Calculated properties

Q: What does r²SCAN give for non-crystalline In-Nb oxide with In and Nb in a 5:1 molar ratio (remark: a learned potential made the glass; not checked against measurements)?
A: The fraction of indium atoms in 4-fold coordination is 4 %, the fraction of indium atoms in 5-fold coordination is 39 %, the fraction of indium atoms in 6-fold coordination is 54 % and the fraction of indium atoms in 7-fold coordination is 2 %.